Computed values

CaScS2 (R-3m) by LDA -> atomic volume 19 Å³/atom